crystal, symmetry, system, functional, result
tetragonal ZrSnO₄, "I-4m2, #119", "(100)-oriented surface, 7.9 Å thick film", r2SCAN+D3(BJ)-ATM, electron affinity (EA) 3.84 eV
tetragonal Sr₂PdIn₂Sn₄, "I4/mmm, #139", "(101)-oriented surface, 22.7 Å thick film", GGA-PBEsol, workfunction 3.80 eV